DFT results

r²SCAN run on single N atom inserted into amorphous Ti35Al15N50, in one cell, at the highest saddle of the easiest endless path, with nearby atoms Al 1.87, Ti 1.91, Ti 1.91, Ti 2.19 Å away (remark: a learned potential made the glass) finished: Bader charge on N = -1.67 e, partial atomic volume Ω_N (rough estimate) = 9.3 Å3, change in supercell magnetic moment upon N insertion = -1.63 μB, maximum host-atom displacement (N atom) = 0.96 Å
r²SCAN run on ZrO2 [Pca21], polar orthorhombic structure, axes b < c < a, in shear on (001) along [010], other stresses relaxed (remark: this method missed its lab check) finished: normalized ideal shear strength τ_max/G = 0.086
LAK on r²SCAN geometries run on a-In–Ga–Zn–O with cation ratio In:Ga:Zn = 1:2:1, Ga atom (bonded to 4 O; 2.88 Å from the defect) at an O vacancy (charge +2; the missing O was bonded to 2 Ga and 1 Zn; nearest metals Ga at 2.5 Å, Zn at 2.7 Å, Ga at 2.7 Å, Ga at 2.9 Å and Ga at 3.1 Å) (remark: such values missed their lab check; a learned potential made the glass) finished: NQCC C_Q for Ga-71 = -10.5 MHz
harmonic transition-state theory on optB88-vdW//rev-vdW-DF2 run on reaction Ru(acac)3* → Ru(CH3C(O)CC(CH3)O)(acac)2* + H* on Al-terminated RuAl(100) precovered with 22.3 Ru per nm², 1.61 nm² cell, acac: acetylacetonate (remark: the same calculation in rev-vdW-DF2 missed its lab check on clean surfaces' barriers; the search may have missed a lower arrangement of the layer; may be too fast, as any rise to the separated fragments isn't counted) finished: log10 kf(200 °C) in s⁻¹ = 3.1, log10 kf(300 °C) in s⁻¹ = 4.9, log10 kf(400 °C) in s⁻¹ = 6.2, log10 of the reactive sticking probability at 300 °C = 0.0
PBE0-D3(BJ)//ωB97X-D3(BJ) run on gas-phase dissociative ionization e⁻ + NMe3 → NMe2⁺ (rearranged) + CH3 + 2 e⁻, parent molecule: trimethylamine finished: thermochemical threshold Eth(0 K) = 9.05 eV
ωB97X-D3(BJ) run on gas-phase ligand exchange Pt(CH3)3Cp + AlCl3 → Pt(CH3)3Cl + AlCpCl2 finished: entropy of the singlet transition state for step 1 of 2 relative to the separated reactants at 298 K and 1 bar = -194.7 J/(mol K), ΔZPVE (TS minus isolated reactants, singlet PES, step 1 of 2) = 3.9 kJ mol⁻¹
PBEsol at r²SCAN's lattice run on wurtzite GaN, nitrogen-boron pair (N_i–B_Ga), charge +1, Cs symmetry, local vibrational mode: the highest of 8, mainly a stretch of N-N finished: harmonic wavenumber = 1460 cm⁻¹
HSE run on N dangling-bond site backed by two Si with H added, close to the Si3N4/polar-Al0.25Ga0.75N interfaces, a-Si3N4/Al0.25Ga0.75N(000-1) N-face, interface 2, 3.4 Å into the a-Si3N4 (remark: one site in one model; the defect moves or rebonds away from this site; its rebonding leaves an atom further out short of a bond; a lower structure may be missing; a form with H as a separate proton is probably lower; not checked against measurements) finished: binding energy relative to an isolated H atom (positive if bound) with the Fermi level at the valence band maximum of Al0.25Ga0.75N = 2.96 eV